{"compound": "Zr₄Hf₁₀Cs₄C₇O₁₄", "space_group": "R3, #146", "system": "(0001) surface, slab: large", "method": "RPBE", "DFT-RPBE CO adsorption energy [eV]": -0.23}
{"compound": "Ga₃₈As₃₃", "space_group": "P31m, #157", "system": "(101̄0) surface", "method": "RPBE", "remark": "relaxed again to a volume 9% larger than its try's", "DFT-RPBE CO adsorption energy [eV]": -0.35, "DFT-RPBE H₂O adsorption energy [eV]": -0.55, "CO adsorption energy minus H₂O adsorption energy using the RPBE functional [eV]": 0.19}
{"compound": "ScHf2IrGeAs", "space_group": "Pmmn", "system": "(001) surface, slab: large", "method": "RPBE", "DFT-RPBE CO adsorption energy [eV]": -0.54}
{"compound": "Nb18N19", "space_group": "C2", "system": "(010) surface", "method": "RPBE", "DFT-RPBE CO adsorption energy [eV]": -1.63}
{"compound": "InHg₂Sr", "space_group": "Fm3̄m, #225", "system": "(110) surface", "method": "RPBE", "remark": "relaxed again to a volume 14% larger than its try's", "DFT-RPBE CO adsorption energy [eV]": -0.28}
{"compound": "SnNiTb", "space_group": "Pnma, #62", "system": "(101) surface", "method": "RPBE", "DFT-RPBE CO adsorption energy [eV]": -1.84}
{"compound": "InSn4Sb", "space_group": "R-3m", "system": "(0001) surface", "method": "RPBE", "DFT-RPBE CO adsorption energy [eV]": -0.01, "DFT-RPBE COOH adsorption energy [eV]": 0.16, "CO adsorption energy minus COOH adsorption energy using the RPBE functional [eV]": -0.17}
{"compound": "Ti2RuOs", "space_group": "Fm-3m", "system": "(110) surface", "method": "RPBE", "DFT-RPBE CO adsorption energy [eV]": -2.19}
{"compound": "Hf2Zr2C2O2N", "space_group": "R-3m", "system": "(0001) surface, slab: large", "method": "RPBE", "remark": "relaxed again to a c axis 22% longer than its try's", "DFT-RPBE CO adsorption energy [eV]": -0.01}
{"compound": "orthorhombic PtSi", "space_group": "Pnma", "system": "(010) surface, slab: large", "method": "RPBE", "DFT-RPBE CO adsorption energy [eV]": -0.61}
{"compound": "YZrTaN2", "space_group": "P4/nmm", "system": "(001) surface, slab: large", "method": "RPBE", "DFT-RPBE CO adsorption energy [eV]": -0.72}
{"compound": "RhPbBi", "space_group": "Fmmm", "system": "(100) surface", "method": "RPBE", "DFT-RPBE CO adsorption energy [eV]": -0.85}
{"compound": "CuZnTi4N3", "space_group": "Cm", "system": "(001) surface", "method": "RPBE", "DFT-RPBE CO adsorption energy [eV]": -0.82}
{"compound": "InHg₂Yb", "space_group": "Fm3̄m, #225", "system": "(110) surface", "method": "RPBE", "remark": "relaxed again to a volume 14% larger than its try's", "DFT-RPBE CO adsorption energy [eV]": -0.43}
{"compound": "In₂AuPdRh", "space_group": "Cmmm, #65", "system": "(511) surface", "method": "RPBE", "DFT-RPBE CO adsorption energy [eV]": -1.56}
{"compound": "Al₂Zn₂Au₅PdMg₂", "space_group": "P3̄m1, #164", "system": "(011̄4) surface, slab: large", "method": "RPBE", "DFT-RPBE CO adsorption energy [eV]": -0.41}
{"compound": "Ga₅Pt₃Ge", "space_group": "P3m1, #156", "system": "(0001) surface", "method": "RPBE", "DFT-RPBE CO adsorption energy [eV]": -0.40}
{"compound": "SnInNi₃S₂", "space_group": "P2/m, #10", "system": "(001) surface", "method": "RPBE", "DFT-RPBE CO adsorption energy [eV]": -0.47}
{"compound": "TaNbInC", "space_group": "P63/mmc", "system": "(0001) surface, slab: large", "method": "RPBE", "DFT-RPBE CO adsorption energy [eV]": -0.01}
{"compound": "full-Heusler SnPd₂Y", "system": "(110) surface", "method": "RPBE", "DFT-RPBE CO adsorption energy [eV]": -1.02}
{"compound": "K3NiO2", "space_group": "P41212", "system": "(001) surface", "method": "RPBE", "remark": "relaxed again into space group P4_2/mnm, with a volume 14% larger than its try's", "DFT-RPBE CO adsorption energy [eV]": -1.82}
{"compound": "Al₂WTi₃Si₆", "space_group": "Cm, #8", "system": "(001) surface, slab: large", "method": "RPBE", "DFT-RPBE CO adsorption energy [eV]": -1.06}
{"compound": "RhTe", "space_group": "P3̄m1, #164", "system": "(0001) surface", "method": "RPBE", "DFT-RPBE CO adsorption energy [eV]": -0.06}
{"compound": "Pt₂Ir₃Re", "space_group": "P2/m, #10", "system": "(001) surface", "method": "RPBE", "DFT-RPBE CO adsorption energy [eV]": -0.97}